| formula | space group | case | theory | ratio of best-axis to polycrystalline power factor (n-type) |
|---|---|---|---|---|
| SrMg3Sb2H2 | P-3m1 | temperature: 600, doping: 20 | DFT-r2SCAN | 1.16 |
| Y2GeI2 | R-3m | temperature: 600, doping: 20 | DFT-r2SCAN | 1.50 |
| 1T-tin(IV) sulfide | - | temperature: 600, doping: 20 | DFT-r2SCAN | 1.47 |
| Sr2IrH5 | I4mm, no. 107 | temperature: 600, doping: 20 | DFT-r2SCAN | 1.26 |